Simulation summary

Task: estimate the LDA + Kubo-Greenwood on PBEsol geometries result for randomly placed Al atoms on Ta sites in TaC in Fm-3m (2.9 per 100 lattice sites, or 6% of the Ta sites, atoms at rest, averaged over directions) (remark: not checked against measurements; over 15% unsure, as the sampled cells differ).
Answer: residual resistivity 12.5 μΩ cm and residual resistivity per defect concentration 4.3 μΩ cm per % of sites

Task: estimate the LDA + Kubo-Greenwood on PBEsol geometries result for antisite disorder in Mo3Si in Pm-3n (long-range order parameter 0.50, where 1 is ordered and 0 random, atoms at rest, averaged over directions) (remark: not checked against measurements).
Answer: residual resistivity 100 μΩ cm

Q: What does PBEsol + Kubo-Greenwood give for randomly placed B atoms on Si sites in NiSi in Pnma (6.2 defects per 100 lattice sites, i.e. 12% of the Si sublattice, static lattice, directionally averaged) (remark: not checked against measurements; the extrapolation to zero broadening is over 20% unsure; a cell changed shape, which a film might not allow)?
A: The residual resistivity is 19.3 μΩ cm and the residual resistivity per defect concentration is 3.1 μΩ cm per % of sites.